An In atom (bonded to 5 O; to 6 O without the defect; 2.28 Å from the defect) at an O vacancy (charge 0; the missing O was bonded to 3 In and 1 Zn; nearest metals In at 1.7 Å, Zn at 1.7 Å, In at 2.3 Å, In at 2.6 Å and Ga at 3.6 Å) in amorphous InGaZnO4 was studied in r²SCAN (remark: not checked against measurements; a learned potential made the glass; with the core hole its sign may differ), where its initial-state contribution to the In 1s binding energy shift from the average over In atoms in the defect-free film equals 0.28 eV and its initial-state indium 1s core-electron binding energy minus that of the same atom without the defect equals 0.42 eV.